Computed values

* h-boron nitride (No. 194), Mg replacing B, at the measured lattice, charge 0, spin 1/2, about C1 symmetry, nucleus: B with 3 N at 1.43 to 1.45 Å, 1.43 Å from the atom with the most spin: r2SCAN on HSE06 geometries (remark: in a test radical the isotropic part was over 25% off the all-electron value) isotropic ¹¹B hyperfine coupling constant -14.2 MHz, axial part b of the boron-11 hyperfine tensor (where A∥ = a + 2b) 4.61 MHz